Relaxed structures from a DFT study of the reaction Ru(C2H5)Cp(CO)2* → Ru(C2H5)(CO)2* + (Cp)* on Ru(10-15) precovered with 8.9 O per nm²

They can include metastable forms and reference structures, such as a clean host or a free molecule. Learned potentials proposed many of the starting structures, and made any amorphous part.

A slab (O15Ru100), relaxed in rev-vdW-DF2 with the first 50 atoms held:
115
Lattice="14.2115 0 0 -6.4626 11.9131 0 0 0 25" pbc="T T F"
Ru 7.378 0.919 6
Ru 6.086 3.301 6
Ru 4.793 5.684 6
Ru 3.501 8.067 6
Ru 2.208 10.449 6
Ru 0.273 0.148 6.134
Ru -1.02 2.53 6.134
Ru -2.312 4.913 6.134
Ru -3.605 7.296 6.134
Ru -4.897 9.678 6.134
Ru 4.793 1.058 6.803
Ru 3.501 3.441 6.803
Ru 2.208 5.824 6.803
Ru 0.916 8.206 6.803
Ru -0.377 10.589 6.803
Ru 11.899 0.287 6.937
Ru 10.607 2.67 6.937
Ru 9.314 5.053 6.937
Ru 8.022 7.435 6.937
Ru 6.729 9.818 6.937
Ru 2.208 1.198 7.607
Ru 0.916 3.581 7.607
Ru -0.377 5.963 7.607
Ru -1.669 8.346 7.607
Ru -2.962 10.729 7.607
Ru 9.314 0.427 7.741
Ru 8.022 2.81 7.741
Ru 6.729 5.192 7.741
Ru 5.437 7.575 7.741
Ru 4.144 9.957 7.741
Ru -0.377 1.338 8.411
Ru -1.669 3.72 8.411
Ru -2.962 6.103 8.411
Ru -4.254 8.485 8.411
Ru -5.547 10.868 8.411
Ru 6.729 0.567 8.544
Ru 5.437 2.949 8.544
Ru 4.144 5.332 8.544
Ru 2.852 7.714 8.544
Ru 1.559 10.097 8.544
Ru 11.25 1.477 9.214
Ru 9.957 3.86 9.214
Ru 8.665 6.242 9.214
Ru 7.372 8.625 9.214
Ru 6.08 11.008 9.214
Ru 4.144 0.706 9.348
Ru 2.852 3.089 9.348
Ru 1.559 5.471 9.348
Ru 0.267 7.854 9.348
Ru -1.026 10.237 9.348
Ru 8.671 1.629 10.02
Ru 7.374 4.002 10.011
Ru 6.101 6.41 10.016
Ru 4.779 8.759 9.961
Ru 3.522 11.139 10.003
Ru 1.56 0.829 10.124
Ru 0.27 3.228 10.116
Ru -1.037 5.629 10.135
Ru -2.317 7.965 10.113
Ru -3.636 10.397 10.129
Ru 6.047 1.75 10.801
Ru 4.761 4.107 10.799
Ru 3.493 6.542 10.809
Ru 2.2 8.871 10.819
Ru 0.854 11.272 10.828
Ru 13.136 0.983 10.92
Ru 11.843 3.335 10.909
Ru 10.578 5.715 10.899
Ru 8.026 10.537 10.902
Ru 9.297 8.119 10.959
Ru 3.532 1.936 11.684
Ru 2.167 4.288 11.658
Ru 0.931 6.651 11.707
Ru 6.757 8.289 11.742
Ru -0.347 9.031 11.659
Ru 5.431 10.676 11.736
Ru -1.627 11.457 11.66
Ru 10.598 1.073 11.78
Ru 9.323 3.5 11.811
Ru 7.992 5.929 11.81
Ru -0.416 4.347 12.337
Ru 0.788 2.041 12.39
Ru 5.507 5.957 12.442
Ru -2.991 9.174 12.371
Ru 2.817 10.913 12.444
Ru -1.755 6.748 12.459
Ru -4.328 11.493 12.541
Ru 8.118 1.293 12.592
Ru 4.13 8.389 12.589
Ru 6.77 3.704 12.665
Ru 12.601 2.205 13.075
Ru 11.287 4.542 13.12
Ru 7.326 11.75 13.138
O 1.187 5.262 13.243
Ru 9.92 7.007 13.235
Ru 8.726 9.203 13.225
O 5.801 9.326 13.179
O 2.416 1.452 13.305
Ru 4.292 3.801 13.334
O -1.344 8.485 13.3
O -2.607 10.886 13.319
Ru 5.545 1.543 13.355
Ru 2.939 6.326 13.42
Ru 1.749 8.623 13.381
Ru 0.386 10.976 13.406
O 9.758 0.576 13.59
O 8.426 3.028 13.567
O 7.086 5.486 13.593
O -2.672 6.139 14.184
O -5.451 11.025 14.204
O 3.399 7.954 14.425
O 5.946 0.322 14.641
O 3.527 4.825 14.62
O 9.128 8.019 14.653
O 0.946 9.701 14.704
